Task: estimate the PBEsol result for a random distribution of Cu on the Ni sublattice of AlNi (space group Pm-3m) (Ni-site fraction 50%, overall site fraction 25.0/100).
Answer: density 5.99 g/cm³ and volume change from the perfect crystal with as many sites (uncertain by 0.5 points or more) 4.7 %

Task: estimate the r²SCAN+rVV10 result for RuO4 adsorption on fluorinated rutile-phase SnO2(110) (4.7 F_t and 4.7 F_br per nm²) (undissociated, 0.78 molecules/nm²).
Answer: deformation energy of the surface 0.01 eV, deformation energy of the adsorbate 0.01 eV, interaction energy of the deformed adsorbate and surface -0.49 eV, nonlocal dispersion term of the adsorption energy -0.25 eV, zero-point energy change on adsorption 0.02 eV and highest harmonic wavenumber of the adsorbate 988 cm-1

Task: estimate the RPBE//rev-vdW-DF2 result for Mo(NH3)P(PF3)3 adsorbed on Mo/N-terminated β-Mo2N(001) (remark: the same calculation in rev-vdW-DF2 missed its lab check; some starts fell apart, so it may be short-lived).
Answer: formation energy (against Mo(s), HF(g), PH3(g), NH3(g) and H2(g)) -6.02 eV

Task: estimate the r²SCAN+rVV10 result for the reaction Si-O + HCl → Si-Cl + H-O of one molecule with one Si-O bond in SiO2 (amorphous, densified) (one typical bond, r = 1.63 Å, θ(Si–O–Si) = 124°, nearest neighbors of attacked Si: 4 O, of leaving O: 2 Si) (remark: barely checked against measurements; the glass is a bond-switching model; probably about 0.2 eV too low, to judge by coupled cluster on molecules; the attacked bond doesn't fully break).
Answer: transition-state energy (relative to the free gas and the empty glass) 2.23 eV and activation barrier (from the molecule's lowest state beside the bond) 0.91 eV